1. α-quartz SiO2 (P3221, #154), carbon-on-oxygen substitution paired with a carbon-on-oxygen substitution (C_O–C_O), charge 0, atom: C with 1 C at 1.39 Å and 2 Si at 1.87 to 1.89 Å, part of the defect: HSE06 ΔSCF on r2SCAN geometries (remark: such values missed their lab check) C 1s BE shift referenced to the carbon-on-silicon defect with charge 0 -7.94 eV